Computed values

When C₁₀H₈N₁₄Zn (P1̄, #2) is calculated with r2SCAN+rVV10, the stiffness matrix element C24 is -1.3 GPa, the stiffness matrix element C25 is 1.6 GPa, the stiffness matrix element C26 is -3.8 GPa, the stiffness matrix element C34 is -0.9 GPa, the stiffness matrix element C35 is 2.1 GPa and the stiffness matrix element C36 is -0.8 GPa.

We ran r²SCAN on MnCrSb₂ (P3̄m1, #164) and found that its ε2 at 3 eV excluding the intraband (Drude) term is 12 and its ε2 at 5 eV excluding the intraband (Drude) term is 8.6.

We ran r²SCAN on Sn₂ZnPdCa (I4̄m2, #119) and found that its density of states at the Fermi level is 0.36 per eV per atom.

When AlNb₂Ta₈ (P1̄, #2) is calculated with r²SCAN, the Ta 5d projected DOS at the Fermi level (states/eV per Ta atom) is 1.03, the Nb 4d projected DOS at the Fermi level (states/eV per Nb atom) is 0.92 and the Al 3p projected DOS at the Fermi level (states/eV per Al atom) is 0.21.

When Zn₃PdRh₂Zr₃ (P6̄2m, #189) is calculated with r²SCAN, the incompressibility is 148 GPa.

When Pd₄La₄Sr (I4/m, #87) is calculated with r²SCAN, the real relative permittivity (n² − k²) at 633 nm is -4.3 and the Im(ε) at 633 nm is 9.6.

When VRb₂CsSe₄ (I4̄2m, #121) is calculated with r2SCAN+rVV10, the computed electronic band gap is 1.4 eV.

When MoCsF₇ (Pa3̄, #205) is calculated with r2SCAN shifted to the HSE06 gap, the zero-frequency electronic refractive index is 1.62, the electronic contribution to the dielectric constant is 2.63, the refractive index at 589 nm is 1.64, the νd is 40, the direct absorption edge (α = 1 μm⁻¹) is 5.37 eV and the computed offset of the absorption onset above the band gap is 0.01 eV.

We ran r²SCAN on Y5ZnIn4 (P4/mmm) and found that its average volume per atom is 26 Å3/atom.

When MnNaI₃ (P2₁/m, #11) is calculated with HSE06, the computed direct band gap is 3.67 eV and the computed band gap with SOC is 3.42 eV.

We ran r2SCAN+rVV10 on platinum ditelluride (PtTe₂) (Cmcm, #63) and found that its ε2 at 0.5 eV excluding the intraband (Drude) term is 15, its ε2 at 0.75 eV excluding the intraband (Drude) term is 22, its ε2 at 1 eV excluding the intraband (Drude) term is 29, its ε2 at 1.25 eV excluding the intraband (Drude) term is 34, its ε2 at 1.5 eV excluding the intraband (Drude) term is 33 and its ε2 at 2 eV excluding the intraband (Drude) term is 21.

We ran r²SCAN on Ca₁₀CO₂₇P₆ (P1, #1) and found that its electron effective mass at 12° from the a axis is 0.62 mₑ, its me* at 3° from [011̄] is 0.65 mₑ and its me* at 10° from [11̄1̄] is 0.71 mₑ.